First-principles data

[r2SCAN meta-GGA] Ni3InC (Pm-3m), no spin: shear modulus μ = 74 GPa, Young's modulus = 197 GPa
[r²SCANh] Zn2AlPN4 (I-42m, #121): total magnetic moment per atom = 0.00 μB per atom
[r2SCAN meta-GGA] MnRuO4 (Cmmm, #65): maximum on-site magnetic moment = 2.54 μ_B, magnetic polarization J = 0.20 T, modulus of the electron spin polarization P(EF) = 79 %
[r²SCAN+rVV10] antifluorite Mg2C: total magnetic moment per atom = 0.00 μB per atom